Calculated properties

formula	symmetry	system	functional	remark	result
VSn	Cmmm	-	r2SCAN	-	volume 19.7 Å³ per atom
Co3Rh	Pm-3m	-	PBEsol	-	volume 11.4 Å³ per atom
RbNaBr2	P4/nmm	-	LDA	doubtful	m_h* (harmonic average over directions) 1.070 m0
In4AlPAs4	Imm2	at 3 GPa	CHGNet 0.3.0 (machine-learned potential)	-	volume 26.1 Å³ per atom